- pyrite-type SnN2, wavelength: 232: HSE refractive index n at 232 nm from the HSE06 band structure 3.05, birefringence Δn (λ = 232 nm, HSE06 bands) 0.000